Calculated properties

HSE06-D3(BJ)//r²SCAN+rVV10 with a CCSD(T) cluster correction gives the etch step (*O)SiF3 + COF2(g) → *OCOF + SiF4(g) (COF2 breaking the last Si-O back bond; once the site has reacted with 2 HF) on a-SiO2 surface at a coverage of 4.1 F nm⁻² (Si site with initial Si-F bond lengths of 1.56, 1.57 and 1.57 Å and Si-O of 1.60 Å, cleavage of the 1.60 Å bond, 1.45 nm² surface cell) (remark: r2SCAN+rVV10 missed its lab check on barriers; one patch of a glass that a learned potential made; one site of one small amorphous model; the surface is metastable, as it has a lower form) a ΔE‡ relative to the adsorbed reactants of 2.68 eV, a transition state energy E_TS referenced to the free reactants of 2.36 eV and an E_a,rev (from adsorbed products) of 2.56 eV. RPBE//r²SCAN+rVV10 gives the etch step (*Ge)(*GeH)2GeH + H2(g) → (*GeH)2GeH2 + *GeH (H2 breaking the Ge-Ge back bond) on (110)-oriented germanium in which every top surface atom carries one H atom (periodic slab with a lateral area of 1.36 nm²) (remark: r2SCAN+rVV10 missed its lab check on barriers) a ΔE‡ relative to the adsorbed reactants of 2.40 eV, a transition state energy E_TS referenced to the free reactants of 2.41 eV and a reverse barrier of 1.75 eV. HSE06-D3(BJ)//r²SCAN+rVV10 gives the reaction Si(SiH3)4(g) + H* → Si(SiH3)3* + SiH4(g) (exchange with a surface group; the two bonds swap partners) at a surface Si atom on hydrogen-terminated Si(001)-2×1 surface (periodic cell with a 2.36 nm² cross section) (remark: not checked against measurements) a barrier height ΔE‡ referenced to the adsorbed reactant state of 2.56 eV, a transition state energy E_TS referenced to the non-interacting reactants of 1.78 eV, an activation barrier for the reverse reaction, starting from the adsorbed products of 2.68 eV and an overall barrier E_b (biggest climb from any state to a downstream state, up to and including desorption) of 2.56 eV. HSE06-D3(BJ)//r²SCAN+rVV10 gives the etch step (*N)2(*NH)SiF + HF(g) + H2O(g) → (*N)(*NH)SiF2 + *NH + H2O(g) (HF breaking the Si-N back bond (to *N), with H2O as the proton's relay) on β-Si3N4(0001) with 6.0 NH2 and 6.0 NH per nm² (1.50 nm² cell) (remark: r2SCAN+rVV10 missed its lab check on barriers; a barrierless path may exist; a higher saddle may lie on the way; the saddle covers only a later part of the step) an intrinsic barrier from the adsorbed state of 1.40 eV and an apparent activation barrier relative to the separated reactants of 0.09 eV. HSE06-D3(BJ)//r²SCAN+rVV10 gives the reaction O-H* + WF6 → O-WF5* + HF (first ligand exchange) on Si0.5Ge0.5(100) with OH-terminated Si and H-terminated Ge on every dimer, on alternate sides of the row (1.22 nm² slab cell) (remark: r2SCAN+rVV10 missed its lab check on barriers; one random arrangement of the alloy) a forward reaction barrier from the adsorbed state of 0.67 eV, a relative energy of the transition state (zero = separated reactants) of 0.11 eV, an E_a,rev (from adsorbed products) of 1.34 eV and a max(E_j − E_i) over all states i and later states j of the reaction path, including the desorbed state of 0.67 eV.